Simulation summary

SnSe2/In2Se3-oct vdW heterojunction by r2SCAN+rVV10 → binding energy 12.37 meV/Å², spacing 3.492 Å, interface dipole -0.041 eV